{"formula": "C", "sg": "Fd-3m", "case": "Ag on C's site, charge -1, spin 1, about C3v symmetry, nucleus: C with 4 C at 1.52 to 1.55 Å, 3.93 Å from the atom with the most spin, mean of 6 alike", "xc": "DD-PBE0 on HSE06 geometries", "¹³C isotropic hyperfine parameter a_iso [MHz]": 17.3, "anisotropic ¹³C HFC A_aniso (A∥ = A_iso + 2A_aniso) [MHz]": 1.89, "integrated spin magnetization in the atom's Voronoi volume [electrons]": 0.030}
{"formula": "4H-SiC", "sg": "P6₃mc", "case": "F-Si pair (Fᵢ–Si_C), 4H polytype, charge 0, spin 1/2, on the hexagonal site of C, about Cs symmetry, nucleus: C with 4 Si at 1.85 to 1.91 Å, 3.19 Å from the atom with the most spin, mean of 2 alike", "xc": "HSE06", "remark": "this charge is never the stable one", "¹³C isotropic hyperfine parameter a_iso [MHz]": 8.12, "anisotropic ¹³C HFC A_aniso (A∥ = A_iso + 2A_aniso) [MHz]": 4.63, "integrated spin magnetization in the atom's Voronoi volume [electrons]": 0.039, "s-orbital spin population in the atom's PAW sphere [electrons]": 0.002, "integrated p spin density inside the atomic PAW sphere [electrons]": 0.022}